Crystal & Symmetry & System & Method & Result \\
\hline
Mg14MoGa & Amm2 & - & GGA-PBEsol & density of states within about 0.4 eV of the Fermi energy 0.559 states/eV per atom \\
HfZr3N4 & P-3m1 & P-3m1 order with 12% unlike pairs & r²SCAN & density of states within about 0.4 eV of the Fermi energy 0.252 states/eV per atom; total energy with respect to the P-3m1 configuration with 25% unlike-atom pairs 0.867 meV/atom \\